First-principles data

Calculations on Ag3BiSb2S6 (space group P-1) with r²SCAN yield an energy separation ΔE to the next valence band of 0.34 eV.